Formula	System	Theory	Remark	Result
the aqueous equilibrium C2H7NO ⇌ C2H6NO⁻ + H⁺	ligand, in any protonation state: ethanolamine	ωB97M-V/SMD//B3LYP-D4 with no outer waters and a literature proton hydration energy	this method missed its lab check; the method's mean absolute error on like measurements is 3.0 log units	acid dissociation exponent at 25 °C 23.7; ΔG° of reaction at 25 °C 135.1 kJ/mol
one Sc atom on a free-standing 1H-NbS2 monolayer with a top-bottom S vacancy pair at the closest possible separation	-	RPBE on rev-vdW-DF2 geometries	not checked against measurements; a trap on the path costs more to leave	energy barrier for passing through the monolayer from the landing site 1.84 eV